DFT results

When a neutral Cr monovacancy (V_Cr) in AlCr3FeMgO8 (R3m, rhombohedral) (periodic cell with 28 atoms) is calculated with vdW-DF-C09 (remark: not the ground state), the density of states within about 0.4 eV of the Fermi level is 0.467 states/eV per atom, the spin polarisation near the Fermi level is 18.73 %, the net spin moment of the cell is 23.11 μB and the largest spin moment on one atom is 3.842 μB.
We ran r2SCAN on a SmRbC2O6(001) slab (C2/c, monoclinic) (13.3-Å-thick slab) and found that its electron affinity is 5.34 eV.
When ZrAg3KSeS3 (R3m, rhombohedral) is calculated with PBEsol, the volume is 25.9 Å³ per atom.
When In2Mg4LiNaSe8 (Pm, monoclinic) is calculated with r2SCAN, the energy of formation is -1.22 eV per atom.